Simulation summary

According to PET-OMat-S (machine-learned potential), AuAgIr2Y4C2 [I4/mmm] (remark: doubtful: the cell and its end members may not have kept one structure) has an energy of mixing from Y2IrAuC and Y2IrAgC in the P4/mmm structure of -0.210 meV/atom.